Computed values

ωB97X-D3(BJ) gives gaseous LaH3⁻ (doublet, anion of: lanthanum trihydride) an E<sub>ZPE</sub> of 0.295 eV.
ωB97X-D3(BJ) predicts that gaseous Hf(NMe2)2(OMe)⁻ (singlet, anion of: bis(dimethylamido)(methoxo)hafnium) has an E<sub>ZPE</sub> of 5.504 eV.
ωB97X-D3(BJ) predicts that gaseous SbH2(OMe) (name: dihydrido(methoxo)antimony) has an E<sub>ZPE</sub> of 1.521 eV, an ω<sub>min</sub> (harmonic) of 156 1/cm and a max. harmonic vib. freq. of 3114 1/cm.
ωB97X-D3(BJ) gives gaseous GeHF (name: fluorogermylene) an E<sub>ZPE</sub> of 0.209 eV.
ωB97X-D3(BJ) gives gaseous W(CF3)Cl5 (name: pentachloro(trifluoromethyl)tungsten) an E<sub>ZPE</sub> of 0.581 eV.
ωB97X-D3(BJ) gives gaseous ZnEt(OEt) (name: ethoxo(ethyl)zinc) an E<sub>ZPE</sub> of 3.678 eV.
ωB97X-D3(BJ) predicts that gaseous ZnCl(OCH2CF3) (name: chloro(2,2,2-trifluoroethoxo)zinc) has an E<sub>ZPE</sub> of 1.327 eV.
ωB97X-D3(BJ) predicts that gaseous CH2=CHCN⁻ (doublet, anion of: acrylonitrile) (remark: more diffuse functions might bind the anion more; the ion is at best metastable) has an E<sub>ZPE</sub> of 1.259 eV, an ω<sub>min</sub> (harmonic) of 158 1/cm and a max. harmonic vib. freq. of 3245 1/cm.
ωB97X-D3(BJ) gives gaseous Cu(OH)(Me-amd) (name: (N,N'-dimethylacetamidinato)(hydroxo)copper) an E<sub>ZPE</sub> of 3.931 eV.
ωB97X-D3(BJ) gives gaseous RuCl2(CO)3⁺ (doublet, cation of: tricarbonyldichlororuthenium) an E<sub>ZPE</sub> of 0.761 eV.
ωB97X-D3(BJ) predicts that gaseous SiBr3I (name: tribromoiodosilane) has an E<sub>ZPE</sub> of 0.141 eV, an ω<sub>min</sub> (harmonic) of 79 1/cm and a max. harmonic vib. freq. of 512 1/cm.
ωB97X-D3(BJ) gives gaseous SiMe2(NiPr2)⁻ (singlet, anion of: (diisopropylamido)dimethylsilicon) an E<sub>ZPE</sub> of 7.282 eV.